When ZnRh4Ca2As3 in P-4m2, #115 is calculated with r2SCAN, the Ca-site V_zz is 0.72 ×10²¹ V/m², the EFG asymmetry (Ca) is 0.26, the magnitude of the Ca quadrupole coupling constant is 0.708 MHz, the highest Ca NQR frequency is 0.151 MHz, the Zn-site V_zz is 0.45 ×10²¹ V/m² and the EFG asymmetry (Zn) is 0.00.
We ran r2SCAN on CrRh3Se4 in P-43m and found that its Cr-site V_zz is -0.30 ×10²¹ V/m², its EFG asymmetry (Cr) is 0.00, its magnitude of the Cr quadrupole coupling constant is 1.08 MHz, its highest Cr NQR frequency is 0.540 MHz, its Rh-site V_zz is -2.04 ×10²¹ V/m² and its EFG asymmetry (Rh) is 0.00.